First-principles data

Pca2₁ ZrO2, (101) film at -3% biaxial strain by r2SCAN+rVV10 → mean net Bader charge of Zr 2.68 e, mean net Bader charge of O -1.34 e